First-principles data

When Cd substituting for Fe in ε-FeSi (P213) (1 in 32) is calculated with DFT (LDA), the calculated gap between filled and empty levels is 0.018 eV. We ran DFT-HSE06 on a neutral Hf-on-Zr antisite in Hf2ZrSiC4 (P3m1) (32-atom cell) and found that its mean outward shift of the defect site's first shell of neighbours is -0.012 Å and its largest shift of a host atom is 0.025 Å. When a neutral Fe vacancy in tetragonal CaFe2Si2 (I4/mmm) (25-site supercell, all Δμ = 0 relative to the elemental phases) is calculated with MACE-MPA-0 (machine-learned potential), the defect formation energy is 1.23 eV. We ran BEEF-vdW on orthorhombic Ba2Pd4ZnIn3 (C222) and found that its density of states within about 0.4 eV of the Fermi level is 0.521 states/eV per atom. We ran DFT-HSE06 on monoclinic Hg2Zn4S2TeSe3 (Cm) (remark: doubtful: it includes the strain energy of another functional's geometry) and found that its energy of mixing from HgZn2SSe2 and HgZn2STe2 in the P3m1 structure is 1.848 meV/atom. We ran DFT-HSE06 on orthorhombic ScTiCu4Al2 (Fddd) and found that its density of states within about 0.4 eV of the Fermi level is 0.249 states/eV per atom. When monoclinic Y6AsN2S2(110) surface (C2/m) (t_film = 10.6 Å) is calculated with DFT-r2SCAN, the density of states within about 0.2 eV of the Fermi level is 0.432 states/eV per atom. We ran r2SCAN+D3(BJ) on Si substituting for O in AgNCO (Cmcm) (1 in 8) and found that its lattice constant a is 3.846 Å, its lattice constant b is 10.84 Å, its lattice constant c is 5.787 Å, its mean distance from the doped site to its nearest neighbour is 1.734 Å and its change in volume per atom is 2.627 %. We ran DFT-r2SCAN on an As atom occupying a Se lattice site in a sheet of Ga4TeSeS2 (1-in-4 replacement) and found that its net spin moment of the cell is 1 μB and its largest spin moment on one atom is 0.262 μB. When hexagonal GdCuGe (P6_3/mmc) is calculated with PBEsol+SOC, the calculated band gap is 0.00 eV. We ran DFT-PBEsol on a thin film exposing the (0001) face of Co3Pd (thickness of about 8 Å, with substitution of the outermost Pd by Ni) and found that its net moment is 1.43 μB/atom. We ran DFT-HSE06 on an Au atom occupying an Ag lattice site (site 2 of 3) in orthorhombic Pd3Ag5 (Cmmm) (1-in-20 replacement) and found that its density of states within about 0.4 eV of the Fermi level is 0.240 states/eV per atom. When tetragonal BaY4In5(110) surface (P4/mmm) (t_film = 5.3 Å) is calculated with DFT-PBEsol, the surface energy is 0.88 J/m2. When the (11-20) surface of W2TiSiC4 (P3m1) (8.0 Å film) is calculated with optB86b-vdW (remark: doubtful: it includes the strain energy of another functional's geometry), the surface energy is 2.17 J/m2. We ran DFT-r2SCAN on trigonal Cd12Zn4S4AsSe11 (P3m1) (remark: doubtful: the moment doesn't fit the electron count, so bands are partly filled on this k-mesh) and found that its largest spin moment on one atom is 0.264 μB. We ran BEEF-vdW on cubic KNbO3 (potassium metaniobate) (Fd-3m) and found that its calculated widest gap near the Fermi level is 2.670 eV and its calculated gap between filled and empty levels is 2.670 eV. When Pt3Au (Pmmm) is calculated with SevenNet-0 (machine-learned potential), the energy of formation is 0.05 eV/atom. When triclinic Ti4FeCoIn2 (P-1) is calculated with PET-OMat-S (machine-learned potential), the energy of formation is -0.26 eV/atom. When anti-K2NiF4-type K4OBr2(100) surface (t_film = 10.2 Å) is calculated with SevenNet-0 (machine-learned potential), the surface energy is 0.16 J/m2. When trigonal Co2In3(0001) surface (P-3m1) (t_film = 10.5 Å) is calculated with DFT-r2SCAN, the net moment is 0.46 μB/atom. When orthorhombic Ag2Al6As3PTe4 (Fmm2) is calculated with DFT (LDA) (remark: doubtful: it includes the strain energy of another functional's geometry), the energy of mixing from AgAl3As2Te2 and AgAl3P2Te2 in the P-4m2 structure is 0.894 meV/atom. When a 2D sheet of monoclinic HfZrV2Se8 (C2/m) (thickness 1 layer) is calculated with r2SCAN+D3(BJ), the work function is 5.80 eV. When a neutral native F interstitial in cubic Rb2LiCdF6 (Fm-3m) (40-site supercell, all Δμ = 0 relative to the elemental phases) is calculated with DFT (LDA) (remark: doubtful: it includes the strain energy of another functional's geometry), the defect formation energy is -0.07 eV. We ran DFT-HSE06 on an In atom occupying a Cd lattice site (next to 4 Te) in triclinic Cd3Hg2STe4 (P1) (1-in-9 replacement) (remark: doubtful) and found that its substitution energy is 0.87 eV. We ran DFT-PBEsol on tetragonal Rb2CdF2Cl2(100) surface (I4/mmm) (t_film = 4.6 Å) and found that its surface energy is 0.25 J/m2. When Li substituting for Cu (5-fold site) in Sr2Cu3InSn4 (P-4m2) (1 in 12) is calculated with SOGGA11 (remark: doubtful: it includes the strain energy of another functional's geometry), the substitution energy is -0.65 eV. We ran DFT-r2SCAN on a neutral In vacancy in InPO4 (I41/amd) (36-atom cell) and found that its mean outward shift of the defect site's first shell of neighbours is 0.071 Å and its largest shift of a host atom is 0.088 Å. When orthorhombic Ir5RhPt2Al8 (Fmmm) is calculated with DFT-r2SCAN, the calculated band gap is 0.00 eV. We ran DFT-PBEsol on P substituting for C in Ti3TaC (C2/m) (1 in 6) and found that its substitution energy is 0.32 eV. When an Ir atom occupying a Mg lattice site in chalcopyrite magnesium silicon diphosphide (1-in-10 replacement) is calculated with AM05+SOC (remark: doubtful), the net spin moment of the cell is 0.298 μB, the largest spin moment on one atom is 0.094 μB and the largest orbital moment on one atom, in size is 0.029 μB. When tetragonal CaY2In9 (P4/mmm) is calculated with DFT-PBEsol, the density of states within about 0.4 eV of the Fermi level is 0.449 states/eV per atom. When a 2D sheet of monoclinic SnPtO4 (C2/m) (thickness 1 layer) is calculated with r2SCAN+D3(BJ), the electron affinity is 5.17 eV.